Computed values

Task: estimate the r²SCAN+rVV10 result for a single Cr adatom at a close-packed step on the Au(100) surface (remark: this method missed its lab check on barriers).
Answer: upper-terrace diffusion barrier (hopping) 0.686 eV, Ed for hopping along the lower side of the step edge 0.425 eV, downhill hopping barrier across the step, from the upper edge 0.898 eV, ES barrier for descent by hopping, E_saddle(step) − E_saddle(terrace) 0.250 eV, activation energy for step descent via the exchange mechanism, starting at the upper edge 0.361 eV and Ehrlich–Schwoebel barrier for exchange (step-descent saddle energy minus terrace saddle energy) -0.287 eV

Q: What does DFT-PBEsol give for a single Sb adatom at a close-packed step on the Ta(110) surface (remark: the same calculation in r2SCAN+rVV10 missed its lab check on barriers)?
A: The upper-terrace diffusion barrier (hopping) is 0.399 eV, the Ed for hopping along the lower side of the step edge is 0.616 eV, the downhill hopping barrier across the step, from the upper edge is 1.003 eV, the ES barrier for descent by hopping, E_saddle(step) − E_saddle(terrace) is 0.652 eV, the activation energy for step descent via the exchange mechanism, starting at the upper edge is 0.926 eV and the Ehrlich–Schwoebel barrier for exchange (step-descent saddle energy minus terrace saddle energy) is 0.575 eV.

Task: estimate the r²SCAN+rVV10 result for a single silver adatom at an A-type step, with its square microfacet, on Pd(111) (remark: this method missed its lab check on barriers; the slab's magnetism may be an artefact).
Answer: upper-terrace diffusion barrier (hopping) 0.091 eV, Ed for hopping along the lower side of the step edge 0.295 eV, downhill hopping barrier across the step, from the upper edge 0.482 eV, ES barrier for descent by hopping, E_saddle(step) − E_saddle(terrace) 0.439 eV, activation energy for step descent via the exchange mechanism, starting at the upper edge 0.627 eV and Ehrlich–Schwoebel barrier for exchange (step-descent saddle energy minus terrace saddle energy) 0.584 eV

Task: estimate the RPBE result for a single In adatom at a close-packed step on the Ni(100) surface (remark: the same calculation in r2SCAN+rVV10 missed its lab check on barriers).
Answer: upper-terrace diffusion barrier (hopping) 0.220 eV, Ed for hopping along the lower side of the step edge 0.181 eV, downhill hopping barrier across the step, from the upper edge 0.380 eV, ES barrier for descent by hopping, E_saddle(step) − E_saddle(terrace) 0.215 eV, activation energy for step descent via the exchange mechanism, starting at the upper edge 0.904 eV and Ehrlich–Schwoebel barrier for exchange (step-descent saddle energy minus terrace saddle energy) 0.739 eV